Q: What does r²SCAN on r²SCAN+rVV10 geometries give for a C atom (bonded to 2 H and O, and to Si of the surface) of intact adsorbed HCHO on pristine (010) facet of Pnma NiSi (smallest lattice constant b) (surface coverage 0.89 nm⁻²) (remark: the thin slab distorts; the surface is metastable, as it has a lower form)?
A: The atoms-in-molecules (AIM) charge on C in the ground state is -0.13 e, the net Bader charge of the core-ionized carbon atom, core-hole charge included is -0.79 e and the gain in QTAIM electron population of the adsorbate due to the core hole (exaggerates the charge transfer) is 0.47.

Q: What does TASK on r²SCAN geometries give for Zn2SnO4 (P4122) with F on 1.56% of the O sites (7.7×10²⁰ cm⁻³) (periodic array of neutral dopants, site beside 3 Zn and 1 Sn, at the undoped r2SCAN lattice, site symmetry 1, no spin-orbit coupling) (remark: not checked against measurements; another form is close in energy, and other methods may prefer it)?
A: The number of delocalised electrons contributed per dopant is 1.

Q: What does DFT-r2SCAN give for an extra Ti atom in hydrogenated amorphous silicon nitride (SiN:H) with 20% H (charge +1, mean over cells' lowest sites) (remark: this method missed its lab check; the glass is a bond-switching model)?
A: The nearest-neighbor distance of Ti is 1.93 Å.

Task: estimate the DFT-r2SCAN result for the (101) surface of ZrAl3 (I4/mmm) (D023 structure, 15.6 Å slab, with a stepped cut in a cell of 8.00 × 9.06 Å at 77°, on one of the slab's two faces, for the Al atom 1.06 Å below the outermost atom).
Answer: partial charge from Bader analysis -0.35 e and shortest Al-Al interatomic distance 2.594 Å